Simulation summary

Formula & Space group & Functional & Energy spacing of the two uppermost valence bands [eV] \\
\hline
BaTi6O13 & P-1 & r²SCAN & 0.02 \\
GeNb2O6 & R3m & r²SCAN & 0.25 \\